Calculated properties

When a slab cut parallel to the (010) plane of ReFeP (thickness t ≈ 8 Å) is calculated with PBEsol+DMFT, the calculated VBM–CBM gap is 0.0 eV.